{"formula": "Er-doped polar orthorhombic Hf0.5Zr0.5O2 (Pca2₁) with Er on 6.25% of cation sites and charge-compensating vacancies on 1.56% of O sites", "case": "(001) film at -2% biaxial strain, one quasi-random Hf15Zr15Er2O63 cell, uniform polarization reversal through the tetragonal structure", "xc": "r2SCAN+rVV10", "average relative displacement of anions and cations on polarization reversal [Å]": 0.559, "effective anion charge averaged over the switching path [e]": -2.03}
{"formula": "polar orthorhombic (Pca21) HfO2 with Sn on 6.25% of the cation sites", "case": "(111) film at -2% biaxial strain, one quasi-random Hf30Sn2O64 cell, uniform polarization reversal through the tetragonal structure", "xc": "r2SCAN+rVV10", "average relative displacement of anions and cations on polarization reversal [Å]": 0.590, "effective anion charge averaged over the switching path [e]": -1.95}
{"formula": "wurtzite AlN with Ca on 8.33% of the cation sites and Zr on 8.33% of the cation sites", "case": "(0001) film at -3% biaxial strain, one quasi-random Al40Ca4Zr4N48 cell, uniform polarization reversal through the layered hexagonal structure", "xc": "r2SCAN+rVV10", "average relative displacement of anions and cations on polarization reversal [Å]": 1.282, "effective anion charge averaged over the switching path [e]": -2.92}
{"formula": "polar orthorhombic (Pca21) HfO2 with Gd on 12.5% of the cation sites and compensating vacancies on 3.12% of the O sites", "case": "(001) film at +2% biaxial strain, one quasi-random Hf28Gd4O62 cell, uniform polarization reversal with the polar and spacer layers swapping roles", "xc": "r2SCAN+rVV10", "average relative displacement of anions and cations on polarization reversal [Å]": 0.415, "effective anion charge averaged over the switching path [e]": -1.88}
{"formula": "cation-codoped polar orthorhombic HfO2 containing Al (3.12% of cation sites) and V (3.12% of cation sites)", "case": "stress-free, one quasi-random Hf30AlVO64 cell, uniform polarization reversal through the tetragonal structure", "xc": "r2SCAN+rVV10", "remark": "the tetragonal structure is distorted", "average relative displacement of anions and cations on polarization reversal [Å]": 0.513, "effective anion charge averaged over the switching path [e]": -1.93}
{"formula": "wurtzite GaN with Be on 8.33% of the cation sites and Si on 8.33% of the cation sites", "case": "stress-free, one quasi-random Ga40Be4Si4N48 cell, uniform polarization reversal through the layered hexagonal structure", "xc": "r2SCAN+rVV10", "average relative displacement of anions and cations on polarization reversal [Å]": 1.249, "effective anion charge averaged over the switching path [e]": -2.98}
{"formula": "Sr-doped polar orthorhombic Hf0.75Zr0.25O2 (Pca2₁) with Sr on 6.25% of cation sites and charge-compensating vacancies on 3.12% of O sites", "case": "stress-free, one quasi-random Hf23Zr7Sr2O62 cell, uniform polarization reversal with oxygen crossing the cation planes, through Pbcm", "xc": "r2SCAN+rVV10", "average relative displacement of anions and cations on polarization reversal [Å]": 0.674, "effective anion charge averaged over the switching path [e]": -2.02}
{"formula": "wurtzite ZnS with Ca on 4.17% of the cation sites", "case": "stress-free, one quasi-random Zn46Ca2S48 cell, uniform polarization reversal through the layered hexagonal structure", "xc": "r2SCAN+rVV10", "average relative displacement of anions and cations on polarization reversal [Å]": 1.565, "effective anion charge averaged over the switching path [e]": -1.98}
{"formula": "La-doped polar orthorhombic ZrO2 (Pca2₁) with La on 6.25% of cation sites and charge-compensating vacancies on 1.56% of O sites", "case": "(001) film at +2% biaxial strain, one quasi-random Zr30La2O63 cell, uniform polarization reversal with oxygen crossing the cation planes, through Pbcm", "xc": "r2SCAN+rVV10", "average relative displacement of anions and cations on polarization reversal [Å]": 0.748, "effective anion charge averaged over the switching path [e]": -2.08}
{"formula": "Ba-doped polar orthorhombic Hf0.5Zr0.5O2 (Pca2₁) with Ba on 3.12% of cation sites and charge-compensating vacancies on 1.56% of O sites", "case": "(111) film at -2% biaxial strain, one quasi-random Zr16Hf15BaO63 cell, uniform polarization reversal with oxygen crossing the cation planes, through Pbcm", "xc": "r2SCAN+rVV10", "average relative displacement of anions and cations on polarization reversal [Å]": 0.630, "effective anion charge averaged over the switching path [e]": -2.04}
{"formula": "N-substituted o-HfO2 (Pca2₁, polar) with N on 3.12% of anion sites and compensating vacancies on 1.56% of O sites", "case": "(111) film at 0% biaxial strain, Hf32O61N2 cell, uniform polarization reversal through the tetragonal structure", "xc": "r2SCAN+rVV10", "average relative displacement of anions and cations on polarization reversal [Å]": 0.539, "effective anion charge averaged over the switching path [e]": -1.96}
{"formula": "polar orthorhombic (Pca21) Hf0.5Zr0.5O2 with Y on 9.38% of the cation sites and V on 9.38% of the cation sites", "case": "stress-free, one quasi-random Hf13Zr13Y3V3O64 cell, uniform polarization reversal with oxygen crossing the cation planes, through Pbcm", "xc": "r2SCAN+rVV10", "remark": "the polar phase is strongly distorted", "average relative displacement of anions and cations on polarization reversal [Å]": 0.865, "effective anion charge averaged over the switching path [e]": -2.02}
{"formula": "Pca2₁ HfO2 with 12.5% Ce on the cation sites", "case": "(001) film at -2% biaxial strain, one quasi-random Hf28Ce4O64 cell, uniform polarization reversal through the tetragonal structure", "xc": "r2SCAN+rVV10", "average relative displacement of anions and cations on polarization reversal [Å]": 0.559, "effective anion charge averaged over the switching path [e]": -2.01}
{"formula": "cadmium-doped wurtzite ZnS (4.17% of cation sites)", "case": "stress-free, one quasi-random Zn46Cd2S48 cell, uniform polarization reversal through the layered hexagonal structure", "xc": "r2SCAN+rVV10", "average relative displacement of anions and cations on polarization reversal [Å]": 1.574, "effective anion charge averaged over the switching path [e]": -1.98}
{"formula": "cation-codoped polar orthorhombic ZrO2 containing Zn (3.12% of cation sites) and W (3.12% of cation sites)", "case": "stress-free, one quasi-random Zr30ZnWO64 cell, uniform polarization reversal through the tetragonal structure", "xc": "r2SCAN+rVV10", "average relative displacement of anions and cations on polarization reversal [Å]": 0.563, "effective anion charge averaged over the switching path [e]": -1.98}